{"formula": "monoclinic Fr2UO2S2", "sg": "C2/m", "xc": "r2SCAN+rVV10", "EFG tensor eigenvalue Vzz for Fr [×10²¹ V/m²]": 11.4, "electric field gradient asymmetry η at the francium nucleus": 0.80, "EFG tensor eigenvalue Vzz for U [×10²¹ V/m²]": 47.1, "electric field gradient asymmetry η at the uranium nucleus": 0.75, "EFG tensor eigenvalue Vzz for O [×10²¹ V/m²]": 0.94, "electric field gradient asymmetry η at the oxygen nucleus": 0.85}
{"formula": "tetragonal BaRh2SnGe", "sg": "I4mm", "xc": "r2SCAN meta-GGA", "EFG tensor eigenvalue Vzz for Ba [×10²¹ V/m²]": -11.2, "electric field gradient asymmetry η at the barium nucleus": 0.00, "magnitude of the Ba quadrupole coupling constant [MHz]": 63.7, "highest pure quadrupole resonance frequency of barium [MHz]": 31.8, "EFG tensor eigenvalue Vzz for Rh [×10²¹ V/m²]": -0.37, "electric field gradient asymmetry η at the rhodium nucleus": 0.08}
{"formula": "monoclinic Rb2MnSeS2", "sg": "C2/m", "xc": "r2SCAN+rVV10", "EFG tensor eigenvalue Vzz for Mn [×10²¹ V/m²]": -2.78, "electric field gradient asymmetry η at the manganese nucleus": 0.05, "magnitude of the Mn quadrupole coupling constant [MHz]": 22.1, "highest pure quadrupole resonance frequency of manganese [MHz]": 6.64, "EFG tensor eigenvalue Vzz for Se [×10²¹ V/m²]": 19.7, "electric field gradient asymmetry η at the selenium nucleus": 0.79}
{"formula": "rhombohedral KLuTa6Cl18", "sg": "R3", "xc": "r2SCAN meta-GGA", "EFG tensor eigenvalue Vzz for K [×10²¹ V/m²]": -0.048, "electric field gradient asymmetry η at the potassium nucleus": 0.00, "magnitude of the K quadrupole coupling constant [MHz]": 0.070, "highest pure quadrupole resonance frequency of potassium [MHz]": 0.035, "EFG tensor eigenvalue Vzz for Lu [×10²¹ V/m²]": -1.35, "electric field gradient asymmetry η at the lutetium nucleus": 0.00}
{"formula": "tetragonal ThSbTe", "sg": "P4/nmm", "xc": "r2SCAN+rVV10", "EFG tensor eigenvalue Vzz for Th [×10²¹ V/m²]": -7.23, "electric field gradient asymmetry η at the thorium nucleus": 0.00, "magnitude of the Th quadrupole coupling constant [MHz]": 543, "highest pure quadrupole resonance frequency of thorium [MHz]": 163, "EFG tensor eigenvalue Vzz for Sb [×10²¹ V/m²]": -26.6, "electric field gradient asymmetry η at the antimony nucleus": 0.00}
{"formula": "monoclinic Ba2HfTe4", "sg": "P21/m", "xc": "r2SCAN+rVV10", "EFG tensor eigenvalue Vzz for Hf [×10²¹ V/m²]": 8.90, "electric field gradient asymmetry η at the hafnium nucleus": 0.18, "magnitude of the Hf quadrupole coupling constant [MHz]": 725, "highest pure quadrupole resonance frequency of hafnium [MHz]": 155}
{"formula": "CaAgScTe3", "sg": "Cmcm", "xc": "r2SCAN+rVV10", "EFG tensor eigenvalue Vzz for Sc [×10²¹ V/m²]": 1.69, "electric field gradient asymmetry η at the scandium nucleus": 0.45, "magnitude of the Sc quadrupole coupling constant [MHz]": 8.97, "highest pure quadrupole resonance frequency of scandium [MHz]": 1.88}
{"formula": "rhombohedral Rb3Tl3HgCl8", "sg": "R-3m", "xc": "r2SCAN+rVV10", "EFG tensor eigenvalue Vzz for Rb [×10²¹ V/m²]": 3.23, "electric field gradient asymmetry η at the rubidium nucleus": 0.60, "magnitude of the Rb quadrupole coupling constant [MHz]": 10.4, "highest pure quadrupole resonance frequency of rubidium [MHz]": 5.52, "EFG tensor eigenvalue Vzz for Tl [×10²¹ V/m²]": 5.93, "electric field gradient asymmetry η at the thallium nucleus": 0.60}
{"formula": "Ba2MoO5", "sg": "I4mm", "xc": "r2SCAN meta-GGA", "EFG tensor eigenvalue Vzz for Ba [×10²¹ V/m²]": 5.41, "electric field gradient asymmetry η at the barium nucleus": 0.82, "magnitude of the Ba quadrupole coupling constant [MHz]": 30.9, "highest pure quadrupole resonance frequency of barium [MHz]": 17.1, "EFG tensor eigenvalue Vzz for Mo [×10²¹ V/m²]": 17.0, "electric field gradient asymmetry η at the molybdenum nucleus": 0.00}
{"formula": "tetragonal SrRuSn4", "sg": "I4/mcm", "xc": "r2SCAN meta-GGA", "EFG tensor eigenvalue Vzz for Sr [×10²¹ V/m²]": -6.67, "electric field gradient asymmetry η at the strontium nucleus": 0.00, "magnitude of the Sr quadrupole coupling constant [MHz]": 49.2, "highest pure quadrupole resonance frequency of strontium [MHz]": 8.20, "EFG tensor eigenvalue Vzz for Ru [×10²¹ V/m²]": 0.43, "electric field gradient asymmetry η at the ruthenium nucleus": 0.00}
{"formula": "orthorhombic Ca3Mg4Pd4", "sg": "Immm", "xc": "r2SCAN meta-GGA", "EFG tensor eigenvalue Vzz for Mg [×10²¹ V/m²]": -0.52, "electric field gradient asymmetry η at the magnesium nucleus": 0.32, "magnitude of the Mg quadrupole coupling constant [MHz]": 2.48, "highest pure quadrupole resonance frequency of magnesium [MHz]": 0.731}
{"formula": "monoclinic Y2In3SnTe6", "sg": "C2/m", "xc": "r2SCAN+rVV10", "EFG tensor eigenvalue Vzz for Y [×10²¹ V/m²]": 0.65, "electric field gradient asymmetry η at the yttrium nucleus": 0.70, "EFG tensor eigenvalue Vzz for Sn [×10²¹ V/m²]": 2.69, "electric field gradient asymmetry η at the tin nucleus": 0.56}
{"formula": "monoclinic V2Ni4Pt3", "sg": "C2/m", "xc": "r2SCAN meta-GGA", "EFG tensor eigenvalue Vzz for V [×10²¹ V/m²]": 1.16, "electric field gradient asymmetry η at the vanadium nucleus": 0.44, "magnitude of the V quadrupole coupling constant [MHz]": 1.46, "highest pure quadrupole resonance frequency of vanadium [MHz]": 0.307}
{"formula": "triclinic YHgTe2", "sg": "P-1", "xc": "r2SCAN+rVV10", "EFG tensor eigenvalue Vzz for Y [×10²¹ V/m²]": 3.15, "electric field gradient asymmetry η at the yttrium nucleus": 0.29}
{"formula": "tetragonal K4Ru2OF10", "sg": "I4/mmm", "xc": "r2SCAN meta-GGA", "EFG tensor eigenvalue Vzz for Ru [×10²¹ V/m²]": 9.40, "electric field gradient asymmetry η at the ruthenium nucleus": 0.00, "magnitude of the Ru quadrupole coupling constant [MHz]": 105, "highest pure quadrupole resonance frequency of ruthenium [MHz]": 31.4, "EFG tensor eigenvalue Vzz for O [×10²¹ V/m²]": -0.79, "electric field gradient asymmetry η at the oxygen nucleus": 0.00}
{"formula": "monoclinic Mg2FeTaO6", "sg": "P21/m", "xc": "r2SCAN+U", "EFG tensor eigenvalue Vzz for Fe [×10²¹ V/m²]": -3.56, "electric field gradient asymmetry η at the iron nucleus": 0.39, "EFG tensor eigenvalue Vzz for Ta [×10²¹ V/m²]": 29.4, "electric field gradient asymmetry η at the tantalum nucleus": 0.13, "magnitude of the Ta quadrupole coupling constant [MHz]": 2257, "highest pure quadrupole resonance frequency of tantalum [MHz]": 483}
{"formula": "Dion–Jacobson layered perovskite CsLaNb2O7", "xc": "r2SCAN meta-GGA", "EFG tensor eigenvalue Vzz for Cs [×10²¹ V/m²]": 1.93, "electric field gradient asymmetry η at the cesium nucleus": 0.00, "magnitude of the Cs quadrupole coupling constant [MHz]": 0.160, "highest pure quadrupole resonance frequency of cesium [MHz]": 0.034, "EFG tensor eigenvalue Vzz for La [×10²¹ V/m²]": 3.70, "electric field gradient asymmetry η at the lanthanum nucleus": 0.00}
{"formula": "orthorhombic La3Cu3Ga2", "sg": "Cmcm", "xc": "r2SCAN meta-GGA", "EFG tensor eigenvalue Vzz for Ga [×10²¹ V/m²]": 3.27, "electric field gradient asymmetry η at the gallium nucleus": 0.31, "magnitude of the Ga quadrupole coupling constant [MHz]": 13.5, "highest pure quadrupole resonance frequency of gallium [MHz]": 6.85}
{"formula": "tetragonal Pd2RhO6", "sg": "P42/mnm", "xc": "r2SCAN meta-GGA", "EFG tensor eigenvalue Vzz for Rh [×10²¹ V/m²]": -9.32, "electric field gradient asymmetry η at the rhodium nucleus": 0.18}
{"formula": "orthorhombic CaSnBi", "sg": "Cmcm", "xc": "r2SCAN+rVV10", "EFG tensor eigenvalue Vzz for Ca [×10²¹ V/m²]": 0.87, "electric field gradient asymmetry η at the calcium nucleus": 0.34, "magnitude of the Ca quadrupole coupling constant [MHz]": 0.861, "highest pure quadrupole resonance frequency of calcium [MHz]": 0.182, "EFG tensor eigenvalue Vzz for Sn [×10²¹ V/m²]": -7.43, "electric field gradient asymmetry η at the tin nucleus": 0.27}
{"formula": "monoclinic Y6AuP2Se3", "sg": "C2/m", "xc": "r2SCAN meta-GGA", "EFG tensor eigenvalue Vzz for P [×10²¹ V/m²]": 0.58, "electric field gradient asymmetry η at the phosphorus nucleus": 0.26}
{"formula": "monoclinic SrCoWO6", "sg": "C2", "xc": "r2SCAN+U", "EFG tensor eigenvalue Vzz for Sr [×10²¹ V/m²]": -4.07, "electric field gradient asymmetry η at the strontium nucleus": 0.01, "magnitude of the Sr quadrupole coupling constant [MHz]": 30.0, "highest pure quadrupole resonance frequency of strontium [MHz]": 5.01, "EFG tensor eigenvalue Vzz for Co [×10²¹ V/m²]": -15.2, "electric field gradient asymmetry η at the cobalt nucleus": 0.21}
{"formula": "tetragonal ScHf2Zr4Ti", "sg": "P4/mmm", "xc": "r2SCAN meta-GGA", "EFG tensor eigenvalue Vzz for Sc [×10²¹ V/m²]": 1.27, "electric field gradient asymmetry η at the scandium nucleus": 0.00, "magnitude of the Sc quadrupole coupling constant [MHz]": 6.73, "highest pure quadrupole resonance frequency of scandium [MHz]": 1.44, "EFG tensor eigenvalue Vzz for Zr [×10²¹ V/m²]": 2.23, "electric field gradient asymmetry η at the zirconium nucleus": 0.58}
{"formula": "CoRuO4", "sg": "P21/c", "xc": "r2SCAN+U", "EFG tensor eigenvalue Vzz for Co [×10²¹ V/m²]": 13.1, "electric field gradient asymmetry η at the cobalt nucleus": 0.38, "magnitude of the Co quadrupole coupling constant [MHz]": 133, "highest pure quadrupole resonance frequency of cobalt [MHz]": 28.1, "EFG tensor eigenvalue Vzz for Ru [×10²¹ V/m²]": -4.06, "electric field gradient asymmetry η at the ruthenium nucleus": 0.63}
{"formula": "monoclinic MgCrCl4", "sg": "C2/c", "xc": "r2SCAN+U+rVV10", "EFG tensor eigenvalue Vzz for Mg [×10²¹ V/m²]": -0.72, "electric field gradient asymmetry η at the magnesium nucleus": 0.50, "magnitude of the Mg quadrupole coupling constant [MHz]": 3.45, "highest pure quadrupole resonance frequency of magnesium [MHz]": 0.991, "EFG tensor eigenvalue Vzz for Cr [×10²¹ V/m²]": -6.61, "electric field gradient asymmetry η at the chromium nucleus": 0.25}
{"formula": "monoclinic HgGe(PO4)2", "sg": "C2/m", "xc": "r2SCAN meta-GGA", "EFG tensor eigenvalue Vzz for Ge [×10²¹ V/m²]": 2.20, "electric field gradient asymmetry η at the germanium nucleus": 0.88, "magnitude of the Ge quadrupole coupling constant [MHz]": 10.4, "highest pure quadrupole resonance frequency of germanium [MHz]": 1.63, "EFG tensor eigenvalue Vzz for P [×10²¹ V/m²]": -0.82, "electric field gradient asymmetry η at the phosphorus nucleus": 0.67}
{"formula": "monoclinic Ti4PdBi", "sg": "C2/m", "xc": "r2SCAN meta-GGA", "EFG tensor eigenvalue Vzz for Pd [×10²¹ V/m²]": -10.7, "electric field gradient asymmetry η at the palladium nucleus": 0.16, "magnitude of the Pd quadrupole coupling constant [MHz]": 170, "highest pure quadrupole resonance frequency of palladium [MHz]": 50.9, "EFG tensor eigenvalue Vzz for Bi [×10²¹ V/m²]": -3.05, "electric field gradient asymmetry η at the bismuth nucleus": 0.59}
{"formula": "cubic Sc3SiN", "sg": "Pm-3m", "xc": "r2SCAN meta-GGA", "EFG tensor eigenvalue Vzz for Sc [×10²¹ V/m²]": -9.29, "electric field gradient asymmetry η at the scandium nucleus": 0.00, "magnitude of the Sc quadrupole coupling constant [MHz]": 49.4, "highest pure quadrupole resonance frequency of scandium [MHz]": 10.6, "EFG tensor eigenvalue Vzz for Si [×10²¹ V/m²]": 0.00, "EFG tensor eigenvalue Vzz for N [×10²¹ V/m²]": 0.00}
{"formula": "monoclinic CsPaSe2", "sg": "P21/m", "xc": "r2SCAN+rVV10", "EFG tensor eigenvalue Vzz for Cs [×10²¹ V/m²]": -17.9, "electric field gradient asymmetry η at the cesium nucleus": 0.01, "magnitude of the Cs quadrupole coupling constant [MHz]": 1.49, "highest pure quadrupole resonance frequency of cesium [MHz]": 0.319}
{"formula": "monoclinic C15H17NO", "sg": "P21", "xc": "r2SCAN+rVV10", "EFG tensor eigenvalue Vzz for O [×10²¹ V/m²]": -13.4, "electric field gradient asymmetry η at the oxygen nucleus": 0.13, "magnitude of the O quadrupole coupling constant [MHz]": 8.32, "highest pure quadrupole resonance frequency of oxygen [MHz]": 2.49, "EFG tensor eigenvalue Vzz for N [×10²¹ V/m²]": -8.97, "electric field gradient asymmetry η at the nitrogen nucleus": 0.19}
{"formula": "K2TiO3", "sg": "Cmcm", "xc": "r2SCAN meta-GGA", "EFG tensor eigenvalue Vzz for K [×10²¹ V/m²]": -1.84, "electric field gradient asymmetry η at the potassium nucleus": 0.30, "magnitude of the K quadrupole coupling constant [MHz]": 2.68, "highest pure quadrupole resonance frequency of potassium [MHz]": 1.36, "EFG tensor eigenvalue Vzz for Ti [×10²¹ V/m²]": 1.75, "electric field gradient asymmetry η at the titanium nucleus": 0.63}
{"formula": "X2-Er2SiO5", "sg": "C2/c", "xc": "r2SCAN meta-GGA", "EFG tensor eigenvalue Vzz for Si [×10²¹ V/m²]": 1.37, "electric field gradient asymmetry η at the silicon nucleus": 0.96}